First-principles data

DFT (PBEsol) gives the neutral carbon interstitial in Sc2AgGa in Fm-3m (32-atom simulation cell) a density of states within about 0.4 eV of the Fermi level of 0.753 states/eV per atom.
r2SCAN meta-GGA predicts that Ca substituting for Mg in Mg2VO4 in Fd-3m (1 in 8) has a density of states within about 0.4 eV of the Fermi level of 0.211 states/eV per atom, a spin polarisation near the Fermi level of 99.89 %, a net spin moment of the cell of 4 μB and a largest spin moment on one atom of 0.822 μB.
HSE06 hybrid DFT gives a neutral Ga vacancy (site 2 of 6) in Ga6N5As in Cm (24-atom cell) (remark: doubtful: a label or description may not fit the structure that was computed) a density of states within about 0.4 eV of the Fermi level of 0.171 states/eV per atom.
DFT (PBEsol) predicts that lithium replacing copper in Ti2TaCu6 in P6/mmm (x_Li = 8.33%) has a density of states within about 0.4 eV of the Fermi level of 0.561 states/eV per atom.
DFT-LDA gives a neutral Rb interstitial in CsRbHgF6 in P3m1 (27-atom cell) (remark: doubtful: the average over energy may be far from the value at the Fermi level itself, and can even change the other way) a density of states within about 0.4 eV of the Fermi level of 0.571 states/eV per atom.
r2SCAN meta-GGA gives Ge6Si5C in Pmm2 a density of states within about 0.4 eV of the Fermi level of 0.063 states/eV per atom.
DFT (PBEsol) predicts that Pt5Ni3 in P4/mmm has a density of states within about 0.4 eV of the Fermi level of 1.468 states/eV per atom, a spin polarisation near the Fermi level of -30.54 % and a largest spin moment on one atom of 0.779 μB.
HSEsol predicts that IrRh6Pd in P4/mmm has a density of states within about 0.4 eV of the Fermi level of 0.854 states/eV per atom.
r²SCAN+D3(BJ)+SOC predicts that Sc3O in R-3c has a density of states within about 0.4 eV of the Fermi level of 1.009 states/eV per atom.
r2SCAN meta-GGA predicts that neutral antisite palladium on the magnesium sublattice (14-fold site) in Mg4Pt2PdAg in R-3m (32-atom simulation cell) has a density of states within about 0.4 eV of the Fermi level of 0.300 states/eV per atom.
DFT (PBEsol) gives selenium replacing chlorine in Tl2TiFCl4 in P4/mmm (sublattice concentration 1/16) a density of states within about 0.4 eV of the Fermi level of 0.366 states/eV per atom, a spin polarisation near the Fermi level of 88.73 %, a net spin moment of the cell of 3 μB and a largest spin moment on one atom of 0.643 μB.
HSE06 hybrid DFT predicts that Pd substituting for Zr (12-fold site) in Zr5Te4 in I4/m (1 in 15) has a density of states within about 0.4 eV of the Fermi level of 0.459 states/eV per atom.
DFT (PBEsol) gives a neutral Cu vacancy (4-fold site) in Sr2AgCu3P4 in P-4m2 (30-atom cell) a density of states within about 0.4 eV of the Fermi level of 0.372 states/eV per atom.
TASK gives the neutral carbon interstitial in ScNi6P4 in P-6m2 (33-atom simulation cell) a density of states within about 0.4 eV of the Fermi level of 0.415 states/eV per atom.
DFT (PBEsol) gives FeCoAl2 in Pmma a density of states within about 0.4 eV of the Fermi level of 0.763 states/eV per atom, a spin polarisation near the Fermi level of -36.94 % and a largest spin moment on one atom of 0.545 μB.
DFT-LDA gives a neutral vacant calcium site (12-fold site) in Ca3Ga4Al2 in C2/m (27-atom simulation cell) a density of states within about 0.4 eV of the Fermi level of 0.390 states/eV per atom.
DFT (PBEsol) gives a neutral vacant antimony site (site 1 of 3) in Y6AsSb5 in C2/m (36-atom simulation cell) a density of states within about 0.4 eV of the Fermi level of 0.260 states/eV per atom.
MS2 gives a neutral Al-on-Si antisite in NaAlSi in P4/nmm (24-atom cell) (remark: doubtful) a density of states within about 0.4 eV of the Fermi level of 0.146 states/eV per atom.
r²SCAN+SOC gives antimony replacing niobium in Zr3NbC2N2 in P-6m2 (sublattice concentration 1/4) a density of states within about 0.4 eV of the Fermi level of 0.317 states/eV per atom.
HSE06 hybrid DFT predicts that iridium replacing ruthenium in CaRuBN in P4/nmm (x_Ir = 25%) has a density of states within about 0.4 eV of the Fermi level of 0.322 states/eV per atom.
r2SCAN meta-GGA predicts that LiGe2As3 in Imm2 has a density of states within about 0.4 eV of the Fermi level of 0.070 states/eV per atom, a shear modulus (Hill average) of 26.47 GPa, a Young's modulus (Hill average) of 67.28 GPa, a Poisson's ratio (Hill average) of 0.271, a longitudinal speed of sound in a polycrystal of 4.311 km/s and a transverse speed of sound in a polycrystal of 2.416 km/s.
LDA (VWN) gives TiAl4 in I4/m a density of states within about 0.4 eV of the Fermi level of 0.637 states/eV per atom.
r²SCAN+SOC predicts that a neutral Cd vacancy in Pb2CdSnTe4 in P4mm (32-atom cell) has a density of states within about 0.4 eV of the Fermi level of 0.382 states/eV per atom.
DFT-LDA gives oxygen replacing carbon in Y3SnC in R-3m (sublattice concentration 1/7) a density of states within about 0.4 eV of the Fermi level of 0.494 states/eV per atom.
HSE06 hybrid DFT predicts that Mg3Y3RhCuZn in P3 has a density of states within about 0.4 eV of the Fermi level of 0.658 states/eV per atom.
HSEsol predicts that lithium replacing aluminum (site 2 of 2) in Al4Zr2C5 in C2/m (sublattice concentration 1/12) has a density of states within about 0.4 eV of the Fermi level of 0.200 states/eV per atom.
BEEF-vdW predicts that neutral antisite aluminum on the copper sublattice in CoCuAl2 in Fm-3m (32-atom simulation cell) has a density of states within about 0.4 eV of the Fermi level of 0.488 states/eV per atom.
r²SCAN+D3(BJ) predicts that WV3Se8 in Cm has a density of states within about 0.4 eV of the Fermi level of 0.283 states/eV per atom, a spin polarisation near the Fermi level of 1.38 % and a largest spin moment on one atom of 1.046 μB.
DFT-LDA predicts that MgYCoCu3 in R3m has a density of states within about 0.4 eV of the Fermi level of 0.670 states/eV per atom.
DFT (PBEsol) gives MgLa2Pt3Zn4 in C222 a density of states within about 0.4 eV of the Fermi level of 0.517 states/eV per atom.
r2SCAN meta-GGA gives a neutral vacant silver site in AgCu9 in Pmmm (40-atom simulation cell) a density of states within about 0.4 eV of the Fermi level of 0.287 states/eV per atom.
BEEF-vdW predicts that hafnium replacing molybdenum (next to 4 Mo and 4 Nb) in TaNb2Mo3 in Cmmm (sublattice concentration 1/12) has a density of states within about 0.4 eV of the Fermi level of 0.871 states/eV per atom.